First-principles data

## D0a Ni3Nb, +1.6% biaxial strain in the (010) plane
r²SCAN results
remark: without LO-TO splitting
highest phonon wavenumber at q = 0 (without LO–TO splitting): 266 1/cm

## In4NP2Sb (P-4m2, No. 115)
GGA-PBEsol results
remark: without LO-TO splitting
highest phonon wavenumber at q = 0 (without LO–TO splitting): 377 1/cm